First-principles data

Within RPBE, an individual O atom on the (10-10) surface of Ru (remark: the same calculation in r2SCAN+rVV10 missed its lab check on barriers; the slab's magnetism may be an artefact) is found to have a hopping diffusion barrier in the easiest direction of 0.418 eV.